Calculated properties

Q: What does PBEsol give for In2PAs (I-42d) (+1.5% uniaxial strain along [001])?
A: The energy relative to the unstrained cell is 0.995 meV/atom and the uniaxial stress, positive in tension is 0.803 GPa.

Q: What does SevenNet-0 (machine-learned potential) give for RuNi6Al (P4/mmm) (+1.6% uniaxial strain along [110], other dimensions held)?
A: The energy relative to the unstrained cell is 2.434 meV/atom and the uniaxial stress, positive in tension is 4.233 GPa.

Q: What does PET-OMAD-S (machine-learned potential) give for a sheet of NbMoS4 (+3% uniaxial strain in its plane, at right angles to a shortest lattice vector, other dimensions held)?
A: The energy relative to the unstrained cell is 7.722 meV/atom and the uniaxial stress, positive in tension is 2.713 N/m.

Task: estimate the PET-OMat-S (machine-learned potential) result for HgZnSe2 (R3m) (-2% (0001) biaxial strain).
Answer: energy relative to the unstrained cell 6.018 meV/atom and mean in-plane stress, positive in tension -1.793 GPa

Task: estimate the PET-OMAD-S (machine-learned potential) result for Ca2CuO2Cl2 (I4/mmm) (-1% (001) biaxial strain).
Answer: energy relative to the unstrained cell 1.975 meV/atom and mean in-plane stress, positive in tension -2.035 GPa

Q: What does PBEsol give for In3GaO6 (R3) (+1.5% (0001) biaxial strain)?
A: The energy relative to the unstrained cell is 5.301 meV/atom and the mean in-plane stress, positive in tension is 5.087 GPa.

Task: estimate the MEAM (force field) result for MnFeNi6 (Fm-3m) ((001) biaxial strain, ε∥ = -2.25%, ε⊥ = 0).
Answer: energy relative to the unstrained cell 14.81 meV/atom and mean in-plane stress, positive in tension -9.902 GPa

Task: estimate the PET-OMAD-S+D3(BJ) (machine-learned potential) result for In3GaSe4 (P3m1) ((0001) biaxial strain, ε∥ = +2%, ε⊥ = 0).
Answer: energy relative to the unstrained cell 6.178 meV/atom and mean in-plane stress, positive in tension 1.780 GPa